Sc2SiSe [Cmcm], (110) surface, 7.6 Å film
functional: DFT (PBEsol)
vacuum work function: 2.81 eV

Ca$_2$AgCu$_2$ [#15], (010) face, thickness t = 11.1 Å
functional: HISS
vacuum work function: 3.12 eV

CaFeC, film, in (100) orientation,, slab thickness of about 12 Å, surface indexed in the ordered cell
functional: DFT (PBEsol)
vacuum work function: 3.41 eV

V4SbSe8 [F-43m], (001) surface, 15.3 Å film
functional: hybrid DFT (HSE06)
vacuum work function: 5.31 eV

CSi$_7$ [#12], (100) face, thickness t = 3.7 Å
functional: hybrid DFT (HSE06)
remark: doubtful
vacuum work function: 4.82 eV

GaSb, film, in (100) orientation,, ca. 14 Å thick, outermost antimony exchanged for bismuth
functional: vdW-DF-C09
vacuum work function: 4.16 eV

V$_2$Ga, film, in (110) orientation,, approximately 11 Å thick
functional: DFT (PBEsol)
vacuum work function: 4.72 eV

Ca$_2$RuGa$_3$ [#194], (10-10) face, thickness t = 14.2 Å
functional: hybrid DFT (HSE06)
vacuum work function: 2.67 eV

Pd$_3$Cu$_7$ [#12], (100) face, thickness t = 6.4 Å
functional: hybrid DFT (HSE06)
remark: doubtful
vacuum work function: 4.28 eV

Ti2Rh [I4/mmm], (110) surface, 10.7 Å film
functional: DFT (PBEsol)
vacuum work function: 4.19 eV

Zr4NiGe [I422], (100) surface, 9.7 Å film
functional: hybrid DFT (HSE06)
vacuum work function: 2.92 eV

PtAu [#65], (100) face, thickness t = 9.7 Å
functional: hybrid DFT (HSE06)
vacuum work function: 5.01 eV

BaLa$_3$, film, in (11-20) orientation,, ca. 11 Å thick, outermost barium exchanged for strontium
functional: DFT (PBEsol)
vacuum work function: 2.78 eV

Sc$_3$GeN [#127], (100) face, thickness t = 12.2 Å
functional: r2SCAN-L
vacuum work function: 2.64 eV

LaCo2Ga5 [Immm], (100) surface, 6.0 Å film
functional: DFT (r2SCAN)
vacuum work function: 4.18 eV

Ti4CuGa5 [P4/m], (110) surface, 13.1 Å film
functional: r2SCAN+SOC
vacuum work function: 3.60 eV